RuPd2NiGe2 [P-4m2], Mn_Ru defect, substituted fraction x = 1/4
functional: PBE
substitutional energy: -0.43 eV

MoAlSi [P3_212], In_Al defect, substituted fraction x = 1/9
functional: PBEsol
substitutional energy: 1.74 eV

alpha-CsCl [Pm-3m], Se substituting for Cl, 1 in 16
functional: SevenNet-l3i5 (machine-learned potential)
substitutional energy: 2.87 eV

1T-IrTe2, Sb_Te defect, substituted fraction x = 1/18
functional: PET-OMAD-S (machine-learned potential)
remark: doubtful: it includes the strain energy of another functional's geometry
substitutional energy: 0.20 eV

In5BN6 [P31m], Cd substituting for In (site 2 of 2), 1 in 15
functional: PET-OMAD-S (machine-learned potential)
substitutional energy: 1.20 eV

rutile ZnF2 [P42/mnm], Au substituting for Zn, 1 in 8
functional: PBE+D4
remark: doubtful: it includes the strain energy of another functional's geometry
substitutional energy: 5.37 eV

Hf2ZrSnO8 [Pmmm], Y substituting for Hf (site 1 of 2), 1 in 4
functional: PET-OMat-S (machine-learned potential)
substitutional energy: 2.76 eV

CuPt-ordered GaAlAs2 [R3m], Zn substituting for Ga, 1 in 7
functional: PBE
substitutional energy: 0.84 eV

Na3BP2 [P2_1/c], Ge_P defect (site 2 of 2), substituted fraction x = 1/8
functional: MS2
remark: doubtful: it includes the strain energy of another functional's geometry
substitutional energy: 2.32 eV

HfTiNi2Sn2 [Pmn2_1], As_Sn defect (next to 4 Hf, 4 Ni and 2 Ti), substituted fraction x = 1/8
functional: PBE
substitutional energy: -0.17 eV

HfReS2Se2 [P-6m2], As_Se defect, (0001) biaxial strain ε∥ = +2.4% (ordered-cell indexing), 1 of 8 sublattice sites
functional: rev-vdW-DF2
substitutional energy: 1.95 eV

ZrO2 [Pca2_1], Nb_Zr defect, substituted fraction x = 1/8
functional: PBEsol
substitutional energy: 3.28 eV

ZrAl3 [C2/m], Ta_Zr defect, substituted fraction x = 1/8
functional: PBEsol
substitutional energy: 1.11 eV

4H-SiC, B_Si defect (site 2 of 2), substituted fraction x = 1/16
functional: PBE
remark: doubtful: it includes the strain energy of another functional's geometry
substitutional energy: 2.39 eV

MgZnTe2 [P-4m2], Cd_Zn defect, substituted fraction x = 1/8
functional: PBEsol
substitutional energy: -0.02 eV

tetragonal MgF2, O_F defect, substituted fraction x = 1/16
functional: r²SCAN
substitutional energy: 3.96 eV